ZnSe (F-43m) with Li on 3.12% of the Zn sites (6.9×10²⁰ cm⁻³), periodic array of neutral dopants, at the undoped r2SCAN lattice, no spin-orbit coupling; LAK on r2SCAN geometries (remark: not checked against measurements); Fermi level below the valence band edge 0.135 eV; Fermi level below the conduction band edge 2.509 eV
monoclinic HfO2 (space group P21/c), Sr on Hf's site next to Ti on Hf's site, charge -2; r²SCAN (remark: such values missed their lab check, which had only other elements); initial-state Hf 4f binding-energy shift from the perfect crystal (one atom 3.0 Å from the defect's centre) -0.38 eV; initial-state Hf 4f binding-energy shift from the perfect crystal (one atom 4.3 Å from the defect's centre) -0.57 eV
gas-phase dissociation Pt(CO)2(NMe3) → Pt(CO)2 + NMe3; r2SCAN-D4//ωB97X-D3(BJ) (remark: not checked against measurements); bond dissociation energy at 0 K 0.77 eV
AlN, complex of an aluminum vacancy and beryllium incorporated on the aluminum sublattice, ground-state configuration in each charge state; HSE06 (remark: the spin is unsure; not checked against measurements); relaxation volume (charge -1, Fermi level at the valence band top) 0.0 Å³; relaxation volume (charge -1, Fermi level at the conduction band bottom) -7.0 Å³; slope of the formation energy with tensile biaxial strain in the (001) plane (charge -1, Fermi level at the valence band top) -114 meV/%; slope of the formation energy with tensile strain under uniaxial stress along [100] (charge -1, Fermi level at the valence band top, minimum over orientations) -59 meV/%; slope of the formation energy with tensile strain under uniaxial stress along [100] (charge -1, Fermi level at the valence band top, maximum over orientations) -28 meV/%
BAs (space group F$\bar{4}$3m), Be interstitial at the As-core 30° Shockley partial dislocation, Burgers vector 1/6⟨112⟩, line along ⟨110⟩, glide plane (111), core structure: glide set, with its core atoms paired along the line, one defect per 13.5 Å of line; r²SCAN (remark: not checked against measurements); transition level above the bulk valence band (+2/+1, in the bulk) 0.86 eV; transition level above the bulk valence band (+1/0, in the bulk) 1.22 eV
alpha-CaF$_2$, diffusion of interstitial bromine, path: the lowest for long-range travel, charge +1; HSE06 (remark: not checked against measurements); lowest principal value of the saddle's elastic dipole less the ground state's orientation average (positive if it expands the crystal) -4.8 eV; middle principal value of the saddle's elastic dipole less the ground state's orientation average (positive if it expands the crystal) -0.2 eV; highest principal value of the saddle's elastic dipole less the ground state's orientation average (positive if it expands the crystal) 0.8 eV
In-Ga-O in the amorphous phase (In:Ga at. ratio 1:1), O atom (bonded to 2 In and 2 Ga at 1.97 to 2.28 Å), melt-quench model no. 7, without defects; r2SCAN with semicore states (remark: such values missed their lab check; a learned potential made the glass); quadrupole coupling C_Q of ¹⁷O -3.56 MHz
ordered Hf$_{0.5}$Zr$_{0.5}$O$_2$ (space group P2$_1$), cerium incorporated on the hafnium sublattice, atomically ordered alloy; r²SCAN (remark: this charge state isn't settled); Bader charge of the Ce atom (defect charge +2) 2.42 e; Bader charge of the Ce atom (defect charge 0) 2.41 e; Bader charge of the Ce atom (defect charge -1) 2.13 e; Bader charge of the Ce atom (defect charge -3) 2.02 e